First-principles data

Within r2SCAN+rVV10, NiScSe (P2/m, monoclinic) is found to have a density of 5.67 g/cm^3, an E_hull (compound itself excluded from the hull) of 86 meV per atom, a cohesion energy of 5.15 eV per atom and a N(EF) of 0.60 per eV per atom.
Within r2SCAN+rVV10, Cd3HgS4 (Pm-3m, cubic) is found to have a net spin moment of 0.00 μ_B/atom.
Au2Hf4PtSi (Amm2, orthorhombic) was studied in DFT (r2SCAN), where its volume equals 19.0 Å3/atom.
Within DFT (r2SCAN), Co4Si3 (Cmcm, orthorhombic) is found to have a density of 6.42 g/cm^3, an E_hull (compound itself excluded from the hull) of 180 meV per atom, a cohesion energy of 4.93 eV per atom and a N(EF) of 0.36 per eV per atom.
OV (P2/c, monoclinic) was studied in r2SCAN+U, where its rigidity modulus equals 107 GPa and its Young's modulus E equals 267 GPa.
GaLuO (R-3m, rhombohedral) was studied in DFT (r2SCAN), where its volume equals 16.9 Å3/atom.
C6Cs2FeMgN6 (Fm-3m, cubic) was studied in DFT (r2SCAN), where its net spin moment equals 0.00 μ_B/atom.
Within DFT (r2SCAN), Fe5LaP3 (Cmcm, orthorhombic) is found to have a B0 of 116 GPa.
a FeRhSc2(3 1 1) slab (Fm-3m, cubic) was studied in DFT (r2SCAN), where its E_surf equals 1.62 J m-2.
Within DFT (r2SCAN), Ca2MnAl3 (C2) is found to have a B0 of 56 GPa.
Within r2SCAN+rVV10, Y2Mn2Te5 (P63/mmc) is found to have a net spin moment of 0.00 μ_B/atom.
GaO3Ti (Pnnm, orthorhombic) was studied in PET-MAD, harmonic, on a structure that the potential relaxed and DFT didn't, where its lowest Γ-point optical phonon frequency from a machine-learned potential (negative if imaginary) equals -61 cm^-1, its highest Γ-point phonon frequency without LO-TO splitting (machine-learning potential) equals 770 cm^-1, its MLIP-predicted frequency of the softest cell-doubling mode (negative for an unstable mode) equals -60 cm^-1, its MLIP minimum phonon frequency ω_min (negative if imaginary, otherwise 0) equals -61 cm^-1 and its maximum phonon frequency (machine-learning potential) equals 802 cm^-1.